First-principles data

When an O atom (bonded to 2 Ga at 1.91 Å and 1 Sn at 2.02 Å; bonded to the added Sn; 4.0 Å into the amorphous InGaZnO4 from the interface) at Sn on Ga's site with added F (charge 0; 5.0 Å into the amorphous InGaZnO4 from the interface) in a stack of amorphous SiO2 on an amorphous InGaZnO4 substrate (structural model 2) is calculated with hybrid DFT (HSE06) (remark: one small model of the interface), the O IAO charge (ground state) is -0.79 e.